the indium titanium sulfide In$_{2}$TiS$_{3}$ (P2$_{1}$/m) was studied in r2SCAN+rVV10, where its mean distance from the S site to its first shell of neighbours equals 2.448 Å.

the yttrium niobium sulfide YNbS$_{4}$ (C2/c) was studied in r²SCAN, where its mean distance from the S site to its first shell of neighbours equals 2.398 Å.

Bi$_{3}$SbS$_{3}$ (P2$_{1}$/m) was studied in HSE06, where its mean distance from the S site to its first shell of neighbours equals 2.894 Å.

TeS$_{3}$O$_{8}$ (C2) was studied in GGA-PBEsol, where its mean distance from the S site to its first shell of neighbours equals 1.533 Å.

Within r²SCAN, the copper niobium sulfide CuNbS$_{3}$ (C2/m) is found to have a mean distance from the S site to its first shell of neighbours of 2.344 Å.

Within rVV10, C8H8BrNS2 (P21) is found to have a mean distance from the S site to its first shell of neighbours of 1.745 Å.

Within HSE06, K2Li2HfS4 (C2/m) is found to have a mean distance from the S site to its first shell of neighbours of 2.470 Å.